Calculations on CuScW2O8 (space group C2/m) with r²SCAN yield an atomic volume of 24.5 Å^3/atom. With r²SCAN+rVV10, we obtain for Tl3BiTe3 (space group Cc) an atomic volume of 33.8 Å^3/atom. Calculations on CaMgAl (space group Imma) (spin-paired calculation) with r²SCAN yield an atomic volume of 24.3 Å^3/atom. Calculations on lutetium tellurate (Lu2TeO6) (space group P21212) with r²SCAN+rVV10 yield an atomic volume of 13.0 Å^3/atom.